Calculations on CuAuZnSiSe4 [I-4] with BEEF-vdW (remark: doubtful: the gap is so narrow that the bands may be inverted) yield an electron band mass of 0.04 m₀.